First-principles data

Calculations on InGa2Sn3 (space group #119) with r2SCAN meta-GGA (remark: doubtful: the cell and its end members may not have kept one structure) yield a mixing enthalpy with respect to I-4m2 GaSn and I-4m2 InSn of 14.8 meV/atom.